DFT results

compound & space group & theory & 400–700 nm absorption cross section per volume of a sphere in water in the small-particle limit [μm²/μm³] & 700–1350 nm absorption cross section per volume of a sphere in water in the small-particle limit [μm²/μm³] \\
\hline
tetragonal Sc4Rh5Al & P4/mmm, tetragonal & r2SCAN & 21 & 5.8 \\
Ru2GaAs & P4/mmm & r2SCAN & 9.5 & 7.6 \\